Ba3YSb3 (space group C2/c, #15) was studied in r2SCAN+rVV10, where its NN Y–Sb separation equals 3.06 Å and its NN Ba–Sb separation equals 3.33 Å.
Within r2SCAN shifted to the HSE06 gap, SnV4S8 (space group F-43m) is found to have a direct-transition absorption coefficient α(589 nm) of 8.4 per μm and a maximum theoretical PV efficiency for a 0.5-micrometer-thick absorber (direct absorption only) of 30.4 %.
Within r2SCAN+U, CoCrO4·H2O (space group C2/c, #15) is found to have a cell volume per atom of 11 A^3/atom.
Within r2SCAN+rVV10, mercury selenide (space group P6_3/m, #176) is found to have an average Bader volume per Hg atom of 29.1 Å^3 and an average Bader volume per Se atom of 32.5 Å^3.
lead orthosilicate (space group P-1, #2) was studied in r2SCAN meta-GGA, where its modulus of rigidity (G) equals 18.8 GPa, its Young modulus equals 49.9 GPa, its lateral contraction ratio ν equals 0.33, its density equals 7.44 g/cc, its K equals 45.6 GPa and its elastic anisotropy index Aᵁ equals 7.8. In the lab, Pb2SiO4 (P2/m) shows a density of 7600 kg/m³.
Sc5TiPt6 (space group Immm) was studied in r2SCAN meta-GGA, where its NN Ti–Pt separation equals 2.66 Å and its NN Sc–Pt separation equals 2.75 Å.
SrHfZrIr2 (space group I-4m2, #119) was studied in r2SCAN meta-GGA, where its optical absorption per unit volume of a small spherical particle in water between 400 and 700 nm equals 14 μm²/μm³ and its optical absorption per unit volume of a small spherical particle in water between 700 and 1350 nm equals 7.9 μm²/μm³.
Within r2SCAN+rVV10, SrPb3I2Br6 (space group C2/m, #12) is found to have a cell volume per atom of 39 A^3/atom.